Calculated properties

* L1₀-ordered AgAu, +2% uniaxial strain along [100]: EAM (force field) ΔE vs. the undeformed cell 2.071 meV/atom, uniaxial stress (tension positive) 1.876 GPa
* CsSnIBr2 [P4/mmm], +2% uniaxial strain along [110]: DFT-r2SCAN ΔE vs. the undeformed cell 1.153 meV/atom, uniaxial stress (tension positive) 0.456 GPa
* Cd<sub>3</sub>ZnS<sub>2</sub>Se<sub>2</sub> [Pm, No. 6], -2.4% biaxial strain in the (001) plane: SevenNet-0 (machine-learned potential) ΔE vs. the undeformed cell 7.833 meV/atom, mean biaxial stress (tension positive) -2.035 GPa
* InGa<sub>3</sub>Te<sub>2</sub>Se<sub>2</sub> [P3m1, No. 156], +2% uniaxial strain along [0001]: DFT (LDA) ΔE vs. the undeformed cell 0.874 meV/atom, uniaxial stress (tension positive) 0.464 GPa
* Y<sub>2</sub>Sc<sub>3</sub>N<sub>5</sub> [C2/m, No. 12], -3% uniaxial strain along [100]: DFT-PBEsol ΔE vs. the undeformed cell 12.21 meV/atom, uniaxial stress (tension positive) -10.13 GPa
* beta-H<sub>2</sub>CdO<sub>2</sub>, -0.5% biaxial strain in the (0001) plane: r²SCAN+D3(BJ) ΔE vs. the undeformed cell 0.340 meV/atom, mean biaxial stress (tension positive) -0.778 GPa
* HfZr<sub>3</sub>O<sub>8</sub> [P-4m2, No. 115], +1.6% biaxial strain in the (001) plane, other dimensions held: DFT-PBE ΔE vs. the undeformed cell 9.541 meV/atom, mean biaxial stress (tension positive) 8.403 GPa
* HgZnS<sub>2</sub> [P3m1, No. 156], +3% biaxial strain in the (11-20) plane, other dimensions held: PET-OMat-S (machine-learned potential) ΔE vs. the undeformed cell 16.52 meV/atom, mean biaxial stress (tension positive) 3.527 GPa